DFT results

crystal, system, theory, remark, result
"a-InGaZnO₄ (low density, 5.53 g/cc)", "Ga atom (bonded to 4 O at 1.81 to 1.86 Å) (the 3rd highest in coupling of 3 such), pristine, quenched model 1", r2SCAN, such values missed their lab check; a learned potential made the glass, ⁷¹Ga quadrupole coupling C_Q (eQV_zz/h) 10.2 MHz; asymmetry parameter of the nuclear quadrupole interaction 0.35
amorphous Ga2O3, "Ga atom (bonded to 6 O at 1.89 to 2.14 Å), defect-free, quenched sample 4", LAK on r2SCAN geometries, such values missed their lab check; a learned potential made the glass, ⁷¹Ga quadrupole coupling C_Q (eQV_zz/h) -17.3 MHz
a-Ga-Zn-O (cation ratio Ga:Zn = 2:1), "Ga atom (bonded to 4 O at 1.82 to 1.93 Å), pristine, quenched model 1", HSE06 on r2SCAN geometries, "such values missed their lab check; a learned potential made the glass; the sign means little, as η is near 1", ⁷¹Ga quadrupole coupling C_Q (eQV_zz/h) 23.3 MHz